| Compound | Symmetry | System | Theory | Remark | Result |
|---|---|---|---|---|---|
| corundum-type gallium oxide | - | (10-11) facet, 6.2 Å slab | DFT-PBE | doubtful: it includes the strain energy of another functional's geometry | surface energy 0.85 J/m² |
| tetradymite-type Bi2Se2Te | - | neutral Li at an interstitial site, 35-site supercell, all Δμ = 0 relative to the elemental phases | r²SCAN+D3(BJ) | doubtful | defect formation enthalpy ΔHf -1.10 eV |
| trigonal GaBP2 | P3m1, #156 | - | DFT (LDA) | doubtful: the gap is so narrow that the bands may be inverted | me* 0.33 m_e |
| monoclinic ordered MoSi0.5Ge0.5 | P21, #4 | (100) facet, 9.9 Å slab | DFT-PBEsol | doubtful: it includes the strain energy of another functional's geometry | surface energy 2.02 J/m² |